Compound & Symmetry & Functional & Rise of pressure for each kelvin at fixed volume and 300 K by r2SCAN [MPa/K] \\
\hline
wurtzite aluminum phosphide & - & r2SCAN & 0.92 \\
rhombohedral BaGeF$_{6}$ (barium hexafluorogermanate) & R$\bar{3}$m & r2SCAN & 3.40 \\
zinc-blende magnesium selenide & - & r²SCAN+rVV10 & 0.82 \\
cubic PaZrTc$_{2}$ & Fm$\bar{3}$m & r2SCAN & 3.09 \\